According to r2SCAN with spin–orbit coupling, Ba3Ta2O8 (space group R-3m) has an energy separation of the spin-split valence bands of 0.00 meV, a linear-in-k valence-band spin-splitting parameter of 0.00 eV Å, a spin-orbit-induced spin splitting in the conduction band of 0.00 meV and a spin-splitting parameter α of the conduction band of 0.00 eV Å.
According to r2SCAN with spin–orbit coupling, Li3In(PO4)2 (space group No. 12) has an energy separation of the spin-split valence bands of 0.00 meV, a linear-in-k valence-band spin-splitting parameter of 0.00 eV Å, a spin-orbit-induced spin splitting in the conduction band of 0.00 meV and a spin-splitting parameter α of the conduction band of 0.00 eV Å.
According to r2SCAN with spin–orbit coupling, Sr4GaNbO8 (space group No. 14) has an energy separation of the spin-split valence bands of 0.00 meV, a linear-in-k valence-band spin-splitting parameter of 0.00 eV Å, a spin-orbit-induced spin splitting in the conduction band of 0.00 meV and a spin-splitting parameter α of the conduction band of 0.00 eV Å.
According to r2SCAN with spin–orbit coupling, BaPdO3 (space group No. 166) has an energy separation of the spin-split valence bands of 0.00 meV, a linear-in-k valence-band spin-splitting parameter of 0.00 eV Å, a spin-orbit-induced spin splitting in the conduction band of 0.00 meV and a spin-splitting parameter α of the conduction band of 0.00 eV Å.